Simulation summary

Q: What does PET-OMAD-S (machine-learned potential) give for Ti6PdPb (Pm-3, No. 200)?
A: The bulk elastic modulus is 122 GPa.

Task: estimate the DFT (PBEsol) result for MgRh3B (Amm2).
Answer: bulk elastic modulus 197 GPa

Task: estimate the DFT (PBEsol) result for BaMoF6 (R-3, No. 148).
Answer: bulk elastic modulus 27 GPa

Q: What does HSE06+D3(BJ) give for NbWSSe3 (P3m1)?
A: The bulk elastic modulus is 67 GPa.